DFT results

Formula; Space group; System; Method; Remark; Theoretical bandgap [eV]
Sc₂BiO₂(101); I4/mmm; film 10.5 angstroms in thickness; r2SCAN+D3(BJ)-ATM; -; 0.00
Sn₃As₂S₆(101̄1); P3̄; film 4.4 angstroms in thickness; HISS; -; 1.29
VAlO₃(110); P2₁/m; film 10.4 angstroms in thickness; HSE06 hybrid DFT; not the ground state; 3.02
La₂PdAl₆; -; (101̄0)-oriented film, ca. 10 Å thick, in the ordered crystal's own setting, outermost Al sites occupied by In; DFT (PBEsol); -; 0.00